CaPd2GaGe(100) surface in P4/nmm, d_slab = 4.2 Å by HSE06 (remark: doubtful: it includes the strain energy of another functional's geometry) -> γ_surf 0.96 J m⁻²
HfVGe(100) surface in P4/nmm, d_slab = 14.6 Å by HSE06 (remark: doubtful: it includes the strain energy of another functional's geometry) -> γ_surf 2.68 J m⁻²
HfV2O6(110) surface in C2/m, d_slab = 9.7 Å by r2SCAN -> γ_surf 0.99 J m⁻²
Zr2Pd2Au(001) surface in Cmcm, d_slab = 9.7 Å by BEEF-vdW (remark: doubtful: it includes the strain energy of another functional's geometry) -> γ_surf 1.45 J m⁻²